Calculations on monoclinic ZnInGeAs3 (space group Cm) with r2SCAN+rVV10 yield a luminous transmittance in daylight (10 nm film) of 37 %, a −Re(ε)/Im(ε) at a wavelength of 633 nm of 0.00, a reflectance R at λ = 633 nm of 38 % and a polarised reflectance contrast ΔR at 633 nm of 6 points. With DFT-r2SCAN, we obtain for monoclinic La2BiO5 (space group P21/c) a luminous transmittance in daylight (10 nm film) of 81 %, a −Re(ε)/Im(ε) at a wavelength of 633 nm of 0.00, a reflectance R at λ = 633 nm of 15 %, a polarised reflectance contrast ΔR at 633 nm of 3 points and an a* minus b* in the CIE L*a*b* colour space of -4.2. With r2SCAN+rVV10, we obtain for tetragonal AgCuHgGeSe4 (space group I-4) a luminous transmittance in daylight (10 nm film) of 57 %, a −Re(ε)/Im(ε) at a wavelength of 633 nm of 0.00, a reflectance R at λ = 633 nm of 30 % and a polarised reflectance contrast ΔR at 633 nm of 5 points. Calculations on orthorhombic YScZn (space group Pnma) with r2SCAN+rVV10 yield a luminous transmittance in daylight (10 nm film) of 28 %, a −Re(ε)/Im(ε) at a wavelength of 633 nm of 0.06, a reflectance R at λ = 633 nm of 53 % and a polarised reflectance contrast ΔR at 633 nm of 10 points. Calculations on monoclinic CuSn2Sb3 (space group Cc) with r2SCAN+rVV10 yield a luminous transmittance in daylight (10 nm film) of 27 %, a −Re(ε)/Im(ε) at a wavelength of 1064 nm of 0.00, a reflectance R at λ = 1064 nm of 51 % and a polarised reflectance contrast ΔR at 1064 nm of 2 points. Calculations on orthorhombic TiSe5 (space group Cmcm) with DFT-r2SCAN yield a luminous transmittance in daylight (10 nm film) of 40 %, a −Re(ε)/Im(ε) at a wavelength of 633 nm of 0.12, a reflectance R at λ = 633 nm of 52 % and a polarised reflectance contrast ΔR at 633 nm of 32 points. With DFT-r2SCAN, we obtain for WC-type ZrSe (space group P-6m2) a luminous transmittance in daylight (10 nm film) of 28 %, a −Re(ε)/Im(ε) at a wavelength of 633 nm of 0.00, a reflectance R at λ = 633 nm of 48 %, a polarised reflectance contrast ΔR at 633 nm of 8 points, a ⟨ε2^inter⟩ (λ = 800–2500 nm) of 16.7 and an average C_abs/V of a small sphere in water (λ = 700–1350 nm) of 3.3 μm² per μm³. With r2SCAN+rVV10, we obtain for Cu2ZrTe3 (space group C2/m) a luminous transmittance in daylight (10 nm film) of 33 %, a −Re(ε)/Im(ε) at a wavelength of 633 nm of 0.00, a reflectance R at λ = 633 nm of 40 % and a polarised reflectance contrast ΔR at 633 nm of 3 points. With r2SCAN+rVV10, we obtain for monoclinic Cu2ZnSnTe3S (space group Cm) a luminous transmittance in daylight (10 nm film) of 54 %, a −Re(ε)/Im(ε) at a wavelength of 633 nm of 0.00, a reflectance R at λ = 633 nm of 29 %, a polarised reflectance contrast ΔR at 633 nm of 2 points, a ⟨ε2^inter⟩ (λ = 800–2500 nm) of 5.9 and an average C_abs/V of a small sphere in water (λ = 700–1350 nm) of 4.0 μm² per μm³. Calculations on cubic Ga4As3N (space group P-43m) with DFT-r2SCAN yield a luminous transmittance in daylight (10 nm film) of 64 %, a −Re(ε)/Im(ε) at a wavelength of 633 nm of 0.00, a reflectance R at λ = 633 nm of 28 %, a polarised reflectance contrast ΔR at 633 nm of 0 points and an a* minus b* in the CIE L*a*b* colour space of 7.8. With r2SCAN+rVV10, we obtain for hexagonal LaVGe3 (space group P63/mmc) a luminous transmittance in daylight (10 nm film) of 14 %, a −Re(ε)/Im(ε) at a wavelength of 633 nm of 0.00, a reflectance R at λ = 633 nm of 56 %, a polarised reflectance contrast ΔR at 633 nm of 2 points, a ⟨ε2^inter⟩ (λ = 800–2500 nm) of 18.7 and an average C_abs/V of a small sphere in water (λ = 700–1350 nm) of 2.37 μm² per μm³. With DFT-r2SCAN, we obtain for orthorhombic cobalt monoboride (space group Pnma) a luminous transmittance in daylight (10 nm film) of 20 %, a −Re(ε)/Im(ε) at a wavelength of 633 nm of 0.08, a reflectance R at λ = 633 nm of 61 %, a polarised reflectance contrast ΔR at 633 nm of 18 points, a ⟨ε2^inter⟩ (λ = 800–2500 nm) of 41.7 and an average C_abs/V of a small sphere in water (λ = 700–1350 nm) of 2.9 μm² per μm³.